DFT results

According to PET-OMat-S (machine-learned potential), TaIr2In intermetallic [P4/mmm, #123] has a lowest zone-centre optic mode frequency (negative when imaginary) of 84.61 cm-1.
According to PET-OMat-S (machine-learned potential), ZrRuCoGe (zirconium ruthenium cobalt germanide) [F-43m, #216] has a lowest zone-centre optic mode frequency (negative when imaginary) of 169.6 cm-1.